{"formula": "thermal ALD of Ru on Ru(0001) from RuCp2, then HCOOH", "case": "doses: 10 Pa for 2 s then 100 Pa for 10 s, with 5 s purges", "xc": "a mean-field microkinetic model on rev-vdW-DF2 (worse than guessing on published processes)", "remark": "this model missed its lab check; the model has no sink for the precursor's carbon, so any that stays limits growth; no growth of Ru, with solid C favoured; that may be false, as this functional puts deposition too far uphill; not yet steady", "net Ru GPC at 100 °C [atoms/nm²]": 0.011}
{"formula": "amorphous In-Zn oxide (In:Zn = 1:3)", "case": "Zn atom (bonded to 4 O; 3.85 Å from the defect) at an O vacancy holding one H (charge -1; as H on metal; the missing O was bonded to 1 In and 3 Zn; nearest metals Zn at 1.9 Å, Zn at 2.0 Å, Zn at 2.1 Å, In at 2.1 Å and Zn at 3.0 Å)", "xc": "HSE06 on r²SCAN geometries", "remark": "such values missed their lab check; a learned potential made the glass; it may ionize in a larger cell; metals trap two of the electrons, and in HSE06 such forms are almost never as stable as charge +1", "⁶⁷Zn quadrupolar coupling constant C_Q [MHz]": 35.4}